Computed values

Within r²SCAN with HSE06 band edges, a N interstitial defect (N_i) in 4H-SiC is found to have a charge-state transition level (+2/+1) referenced to the VBM of 0.30 eV, a charge-state transition level (+2/+1) under the CBM of 2.85 eV, a charge-state transition level (+1/0) referenced to the VBM of 1.01 eV, a charge-state transition level (+1/0) under the CBM of 2.13 eV, a charge-state transition level (0/-1) referenced to the VBM of 2.24 eV and a charge-state transition level (0/-1) under the CBM of 0.90 eV.